| Compound | Space group | Case | Theory | Result |
|---|---|---|---|---|
| tetragonal WCdBa2O6 | I4/m, #87 | pressure: 2 GPa | HSE06+BSE | E_b (lowest direct exciton) 1.008 eV; first bright exciton energy E_X 4.218 eV; index of refraction at 589 nm (excitons included) 2.259 |
| monoclinic La2Gd2ON3 | Pm, #6 | - | BEEF-vdW | density of electronic states g(E) within roughly 0.2 eV on either side of the Fermi level 0.247 states/eV per atom; near-E_F spin polarization -20.36 %; highest spin moment of any atom 6.771 μB |